DFT results

perovskite SrTiO3 supercell of 8 formula units with 1 Ti replaced by Al and 1 H added interstitially, most favorable arrangement found, P1 symmetry, no external stress by r2SCAN+rVV10 (remark: not checked against measurements) => average Sr–ligand bond length 2.731 Å, shortest Sr–X bond (X = any bonded atom) 2.572 Å, Sr effective coordination number 11.4, largest strontium shift from the ideal position 0.12 Å, average Ti–ligand bond length 1.946 Å, shortest Ti–X bond (X = any bonded atom) 1.813 Å